Simulation summary

the first transition state in the aqueous cleavage of the Ti-N bond of Ti(NH2)3-NHTi(NH2)3 (a cluster model of a nitrogen-rich nitride of Ti) by HO2⁻ (keeping its O-O bond) (3 further explicit waters, etchant at 1 mol/L, a path on which the metal first binds the new group; at this point: Ti-O forms and H transfer) was studied in ωB97M-V/SMD//B3LYP-D4, where its WBI of the Ti–N bond to the leaving group equals 0.48, its IAO-derived charge of the titanium center equals 1.30 e and its IAO charge on the leaving N equals -0.95 e.
Within ωB97M-V/SMD//B3LYP-D4, the second intermediate in the aqueous cleavage of the Ti-N bond of Ti(OH)3-NHTi(OH)3 (a cluster model of the oxidised surface of a nitride of Ti) by oxalic acid (3 further explicit waters, etchant at 1 mol/L, a path on which the metal first binds the new group; at this point: with the bond whole and a new group other than water on the metal) is found to have a WBI of the Ti–N bond to the leaving group of 0.55.